DFT results

Cs2KCo3Se6 (No. 12) (-2.4% (100) biaxial strain) was studied in r²SCAN, where its ΔE vs. the undeformed cell equals 8.178 meV atom⁻¹ and its mean in-plane normal stress in the tension-positive convention equals -2.458 GPa.
Within r²SCAN, Cs2HgBr3Cl (No. 8) (remark: doubtful: two programs disagree under PBEsol) is found to have a harmonic mean of the directional hole effective masses of 2.588 mₑ.
HfZr2S3Se3 (P3m1) was studied in LAK, where its computed lowest direct band-gap energy E_dir equals 1.710 eV.
Within GGA-PBEsol, Al2CTe (No. 122) is found to have a ΔEf of -0.2 eV atom⁻¹.